DFT results

[HSE06] AlSiSe (R-3m): theoretical direct band gap = 2.35 eV